compound & space group & system & theory & E$_{vac}$ − E$_{F}$ [eV] \\
\hline
(110)-oriented La$_{5}$SiTe$_{4}$ surface & I4/m & 14.2 Å film & TM & 2.9 \\
(110)-oriented BaSrMgIn surface & F$\bar{4}$3m & 8.8 Å film & PBEsol & 2.9 \\
SnAsTe3 & R3m & sheet, 2 layers & vdW-DF2 & 5.2 \\
(100)-oriented Hf$_{3}$CoGe$_{2}$ surface & Pnma & 15.8 Å film & LDA & 4.4 \\
La2PdGa & P4/mmm & (110) surface, 5.1 Å film & PBEsol & 2.6 \\
(101)-oriented Hf$_{4}$TaN$_{4}$ surface & I4/m & 11.4 Å film & HSE06 & 3.3 \\
(100)-oriented Co$_{2}$Al surface & Cmmm & 4.0 Å film & PBEsol & 4.9 \\
HfTa$_{2}$Te$_{6}$ & C2/m & 2D form, 2 layers & r2SCAN+D3(BJ) & 4.7 \\